First-principles data

Formula  Symmetry  Theory  net magnetic moment μ [μ_B/atom]
CdCuLiSe4Si  I-4  r2SCAN+rVV10  0.0